DFT results

At the DFT-r2SCAN level, Yb2Ta6C7 (space group P-3m1) shows a shear modulus of 69 GPa and a Young's modulus of 185 GPa.
According to r2SCAN+D4, CdI2-type hafnium ditelluride has a shear modulus of 19 GPa and a Young's modulus of 44 GPa.
According to DFT-r2SCAN, NiCo2AsTe2 (space group Cmcm) has a shear modulus of 18 GPa and a Young's modulus of 46 GPa.
At the DFT-r2SCAN level, rhombohedral Sc4C2SI (space group R-3m) shows a shear modulus of 71 GPa and a Young's modulus of 174 GPa.
According to DFT-r2SCAN, hexagonal Ba7I2F12 (space group P-6) has a shear modulus of 23 GPa and a Young's modulus of 59 GPa.
According to r2SCAN+D4, monoclinic LiSiO4H3 (space group Pc) has a shear modulus of 29 GPa and a Young's modulus of 73 GPa.
At the r2SCAN+rVV10 level, rhombohedral Sc4CsB6O2 (space group R-3m) shows a shear modulus of 119 GPa and a Young's modulus of 284 GPa.
According to DFT-r2SCAN, tetragonal Cu2Pt3Co (space group P4/mmm) has a shear modulus of 79 GPa and a Young's modulus of 211 GPa.
At the r2SCAN+rVV10 level, hexagonal Hf2KGeTe2 (space group P63/mmc) shows a shear modulus of 34 GPa and a Young's modulus of 85 GPa.
According to DFT-r2SCAN, rhombohedral SnInTi2C (space group R3m) has a shear modulus of 74.1 GPa and a Young's modulus of 183 GPa.
At the r2SCAN+rVV10 level, Cs2LiScAs2 (space group P-4m2) shows a shear modulus of 17 GPa and a Young's modulus of 43 GPa.
According to DFT-r2SCAN, hexagonal Al6Pt5O12 (space group P-62m) has a shear modulus of 99 GPa and a Young's modulus of 254 GPa.
At the DFT-PBEsol level, La47NbAl16 (space group I4/mmm) shows a shear modulus of 25 GPa and a Young's modulus of 62 GPa.
At the r2SCAN+rVV10 level, rhombohedral Cu3K3P2 (space group R-3m) shows a shear modulus of 15 GPa and a Young's modulus of 39 GPa.
According to DFT-PBEsol, CaYNiGa3 (space group P-4m2) has a shear modulus of 41 GPa and a Young's modulus of 104 GPa.
According to DFT-r2SCAN, rhombohedral Al2Fe4WTi (space group R3m) has a shear modulus of 103 GPa and a Young's modulus of 254 GPa.
At the r2SCAN+rVV10 level, tetragonal NbTlK3O3F3 (space group I4mm) shows a shear modulus of 23 GPa and a Young's modulus of 61 GPa.
According to r2SCAN+rVV10, orthorhombic HfY2CaSe6 (space group Pmn21) has a shear modulus of 39 GPa and a Young's modulus of 99 GPa.
At the DFT-r2SCAN level, rhombohedral PdRhBa2 (space group R-3m) shows a shear modulus of 7 GPa and a Young's modulus of 18 GPa.
At the r2SCAN+U level, triclinic W4Nb4GaCs3O24 (space group P1) shows a shear modulus of 48 GPa and a Young's modulus of 125 GPa.
At the r2SCAN+rVV10 level, monoclinic Cu2SiS3 shows a shear modulus of 39 GPa and a Young's modulus of 103 GPa.
At the DFT-r2SCAN level, rhombohedral ZrHf3C3N (space group R3m) shows a shear modulus of 196 GPa and a Young's modulus of 467 GPa.
At the DFT-PBEsol level, rhombohedral TaTiZrLiC2S2 (space group R3m) shows a shear modulus of 96 GPa and a Young's modulus of 234 GPa.
At the r2SCAN+rVV10 level, tetragonal Al5Ga2Ru6Li4 (space group I4/mmm) shows a shear modulus of 47 GPa and a Young's modulus of 114 GPa.
At the r2SCAN+rVV10 level, Ru2SnTe (space group Pmn21) shows a shear modulus of 54 GPa and a Young's modulus of 145 GPa.
According to DFT-r2SCAN, V4Se3S (space group P-6m2) has a shear modulus of 56 GPa and a Young's modulus of 139 GPa.
According to DFT-r2SCAN, orthorhombic MoWBe2N4 (space group Pmn21) has a shear modulus of 190 GPa and a Young's modulus of 470 GPa.
At the DFT (LDA) level, Sc2ZrWRu4 (space group R-3m) shows a shear modulus of 100 GPa and a Young's modulus of 260 GPa.
At the r2SCAN+rVV10 level, (CO2)(SO2F2) (space group P42cm) shows a shear modulus of 6 GPa and a Young's modulus of 16 GPa.
According to r2SCAN+U, FeOF (space group Cmmm) has a shear modulus of 71 GPa and a Young's modulus of 184 GPa.
According to DFT-r2SCAN, CrTi2O5 (space group Cmcm) has a shear modulus of 85 GPa and a Young's modulus of 223 GPa.
According to DFT-r2SCAN, rhombohedral ordered In1.5Al0.5S3 (space group R3) has a shear modulus of 33 GPa and a Young's modulus of 87 GPa.